Calculated properties

formula; space group; system; theory; remark; result
Sr2NiH5; I4mm; -; r²SCAN; doubtful: a missing or small moment may come from starting with too little spin, or none; DOS within ~0.4 eV of EF 0.240 states/eV per atom
V2PtSi2; P4/mbm, No. 127; molybdenum replacing vanadium, 1 out of 12; r²SCAN; -; DOS within ~0.4 eV of EF 0.693 states/eV per atom
Co5Pd4Ni3; Cm, No. 8; neutral cobalt-site vacancy (next to 6 Co, 5 Ni and 1 Pd), 36-atom simulation cell; r²SCAN; -; "DOS within ~0.4 eV of EF 0.909 states/eV per atom; degree of spin polarisation around EF -71.46 %; net μ_spin per cell 37.69 μ_B; maximum local spin moment 2.156 μ_B"
Ca4Cu; Cc; Zn substituting for Cu, 1 in 6; r²SCAN+rVV10; -; DOS within ~0.4 eV of EF 0.875 states/eV per atom
Ca2Ni4PAs3; C222, No. 21; -; LDA; -; DOS within ~0.4 eV of EF 0.556 states/eV per atom
Sc13WSi14; C2, No. 5; -; HSE06; -; DOS within ~0.4 eV of EF 0.390 states/eV per atom
CuSbAs2; I-42d, No. 122; germanium replacing antimony, 1 out of 8; optPBE-vdW; -; DOS within ~0.4 eV of EF 0.208 states/eV per atom
SrGa2Al; Pnma; -; HSE06; -; DOS within ~0.4 eV of EF 0.249 states/eV per atom
CoNi5In2; I4/mmm, No. 139; -; GGA-PBEsol; -; "DOS within ~0.4 eV of EF 1.162 states/eV per atom; degree of spin polarisation around EF -49.66 %; maximum local spin moment 1.394 μ_B; alloy formation enthalpy from the Pm-3m parent compounds Ni3In and Co3In 12.26 meV/atom"
YRhGe; Pnma, No. 62; neutral hydrogen interstitial, 24-atom simulation cell; SOGGA11; -; DOS within ~0.4 eV of EF 0.495 states/eV per atom
YScAuAg; F-43m; -; HSE06; -; DOS within ~0.4 eV of EF 0.561 states/eV per atom
Pd3S; Cmcm, No. 63; tellurium replacing sulfur, doped with 25% tellurium; r²SCAN; -; DOS within ~0.4 eV of EF 0.507 states/eV per atom
Ca4Mg3; R-3, No. 148; neutral native calcium interstitial, 28-atom simulation cell; SCAN+rVV10; -; DOS within ~0.4 eV of EF 0.827 states/eV per atom
Ni5Al3; Cmmm; -; GGA-PBEsol; -; DOS within ~0.4 eV of EF 0.457 states/eV per atom
Hf3Te2; I4/mmm; Rh substituting for Hf (10-fold site), 1 in 15; r²SCAN+D3(BJ); -; DOS within ~0.4 eV of EF 0.534 states/eV per atom
YCuAl2; C2/m, No. 12; -; TM; -; DOS within ~0.4 eV of EF 0.522 states/eV per atom
MoMn2Ga; P4/mmm; -; r²SCAN; doubtful; "DOS within ~0.4 eV of EF 0.737 states/eV per atom; degree of spin polarisation around EF 40.79 %; maximum local spin moment 2.913 μ_B"
Mg2Sc6CO; Fm-3m, No. 225; neutral carbon-site vacancy, 40-atom simulation cell; LDA; doubtful: the average over energy may be far from the value at the Fermi level itself, and can even change the other way; DOS within ~0.4 eV of EF 0.989 states/eV per atom
Cu3Au-type TiPt3; -; yttrium replacing titanium, 1 out of 8; r²SCAN-L; -; DOS within ~0.4 eV of EF 0.518 states/eV per atom
Mo2C; I4/mcm, No. 140; -; r²SCAN; -; DOS within ~0.4 eV of EF 0.578 states/eV per atom
Mg2Au9Ag; P4/mmm; neutral Ag vacancy, 48-atom cell; OFR2; -; DOS within ~0.4 eV of EF 0.300 states/eV per atom
ZrTi6Sn4; R-3m; neutral Sn interstitial, 33-atom cell; GGA-PBEsol; -; DOS within ~0.4 eV of EF 0.927 states/eV per atom
LaAuAl2; C2/m, No. 12; -; EV93; -; DOS within ~0.4 eV of EF 0.533 states/eV per atom
Pt5GaAs; P4/mmm, No. 123; neutral antisite platinum on the arsenic sublattice, 28-atom simulation cell; GGA-PBEsol; -; DOS within ~0.4 eV of EF 0.505 states/eV per atom